Simulation summary

With RPBE on r2SCAN geometries, we obtain for Ru-site Ge in amorphous Ru50Zr50 (site-averaged) (remark: not checked against measurements; a learned potential made the glass; sites were chosen for an easy hop of the host's atom) a vacancy binding energy, Eb, with a neighbouring Ru vacancy (positive if attractive) of 0.09 eV and a ΔE‡ for the hop into a neighboring Ru vacancy of 1.08 eV.